DFT results

CoFe(010) surface (#65), thickness t = 12.0 Å by PBEsol -> surface energy γ 2.6 J m⁻²
fluorite-type Al2Cu, Zn-for-Cu substitution (Zn_Cu), 1 in every 8 substituted by PBEsol -> cell length a 5.743 Å, doped-site bond distance d_avg, averaged over the 8 nearest neighbours 2.548 Å, relative change in volume per atom 1.110 %
Zr3TiN2(010) surface (#38), thickness t = 11.5 Å by r2SCAN (remark: doubtful: it includes the strain energy of another functional's geometry) -> surface energy γ 2.3 J m⁻²
Ca2N (dicalcium nitride) (#166) by PBEsol -> electronic density of states near the Fermi level (within about 0.2 eV) 0.302 states/eV per atom, Fermi-surface average of v_F 4.569 10⁵ m/s
SrCdZnAs2(11-20) surface (#156), thickness t = 4.3 Å by PBE (remark: doubtful: it includes the strain energy of another functional's geometry) -> surface energy γ 0.5 J m⁻²
MoCrSiGe(001) surface (#4), thickness t = 9.7 Å by PBEsol -> electronic density of states near the Fermi level (within about 0.2 eV) 0.678 states/eV per atom, DOS spin polarization near E_F 14.11 %, largest single-site spin moment (m_max) 2.012 μB
α-quartz silica (#154), Ga-for-Si substitution (Ga_Si), x_Ga = 16.7% by PBE -> cell spin magnetic moment 1 μB, largest single-site spin moment (m_max) 0.234 μB
vanadium dioxide(R), (100) face, thickness t = 9.1 Å by r2SCAN -> electronic density of states near the Fermi level (within about 0.2 eV) 0.323 states/eV per atom, DOS spin polarization near E_F 100 %, largest single-site spin moment (m_max) 1.414 μB